DD-PBE0 on HSE06 geometries gives Fe on Ga's site next to P on N's site in wurtzite GaN in P63mc (charge +1, spin 2, about C3v symmetry, nucleus: Ga with 4 N at 1.92 to 1.98 Å, 2.91 Å from the atom with the most spin, mean of 3 alike) (remark: may be spin-contaminated; the isotropic part lacks core polarization) a gallium-69 contact hyperfine constant of 7.06 MHz and a ⁶⁹Ga anisotropic hyperfine parameter b (A∥ = a + 2b) of 0.87 MHz.